AlTaO4 (No. 7) was studied in DFT-PBE (remark: doubtful: it includes the strain energy of another functional's geometry), where its relative energy vs. the Pnc2 polymorph equals 14.77 meV/atom.